When Fe_Pd (site 1 of 2) in InAu12Pd3 (space group P4/mmm, tetragonal) (1 out of 6) is calculated with DFT-PBEsol, the density of states within about 0.4 eV of the Fermi energy is 0.442 states/eV per atom, the spin polarization P close to the Fermi level is -27.44 %, the net magnetic moment of the simulation cell (spin only) is 3.223 μB and the largest single-site spin moment (m_max) is 3.164 μB.
We ran DFT-PBEsol on Zr_Mo in α-molybdenum diboride (25% Zr-doped) and found that its density of states within about 0.4 eV of the Fermi energy is 0.399 states/eV per atom.
When Pb_Sn (next to 6 Se) in Sn2TaSSe5 (space group P3m1, trigonal) (1 out of 8) is calculated with r2SCAN+rVV10, the density of states within about 0.4 eV of the Fermi energy is 0.246 states/eV per atom.
When Mo substituting for Hf in HfNb2P (space group Cmcm) (1 in 6) is calculated with vdW-DF2, the density of states within about 0.4 eV of the Fermi energy is 0.526 states/eV per atom.
We ran HISS on AgCu7 (space group P2/m) and found that its density of states within about 0.4 eV of the Fermi energy is 0.202 states/eV per atom.
When Hf_Zr (site 1 of 2) in SnZr6Mg (space group P-6m2, hexagonal) (1 out of 18) is calculated with DFT-PBEsol, the density of states within about 0.4 eV of the Fermi energy is 0.891 states/eV per atom.
We ran DFT-PBEsol on Cd_Ag (site 1 of 3) in Ag3Co5Ti2 (space group P3m1, trigonal) (11.1% Cd-doped) and found that its density of states within about 0.4 eV of the Fermi energy is 1.039 states/eV per atom, its spin polarization P close to the Fermi level is -45.16 %, its net magnetic moment of the simulation cell (spin only) is 24.29 μB and its largest single-site spin moment (m_max) is 1.677 μB.
When Ir2NpSi2 (space group P4/nmm, tetragonal) is calculated with DFT-r2SCAN (remark: not the ground state), the density of states within about 0.4 eV of the Fermi energy is 0.811 states/eV per atom, the spin polarization P close to the Fermi level is 45.64 % and the largest single-site spin moment (m_max) is 3.473 μB.
We ran DFT-PBEsol on a neutral Se vacancy in a sheet of Nb3Se2 (45-atom cell) and found that its density of states within about 0.4 eV of the Fermi energy is 0.467 states/eV per atom.
When As substituting for Si (site 3 of 5) in NbW4Si10 (space group I4/mmm) (5% As) is calculated with DFT-r2SCAN, the density of states within about 0.4 eV of the Fermi energy is 0.173 states/eV per atom.
We ran DFT (LDA) on Zr3Ti5N8 (space group R-3m) and found that its density of states within about 0.4 eV of the Fermi energy is 0.392 states/eV per atom.
When V6CrRu5 (space group Immm) is calculated with DFT-r2SCAN, the density of states within about 0.4 eV of the Fermi energy is 1.106 states/eV per atom, the polycrystalline shear modulus in the Voigt-Reuss-Hill approximation is 110.5 GPa, the E_VRH is 291.6 GPa, the ν_VRH is 0.319, the v_L (polycrystal) is 6.759 km s⁻¹ and the transverse acoustic velocity v_T in polycrystalline form is 3.482 km s⁻¹.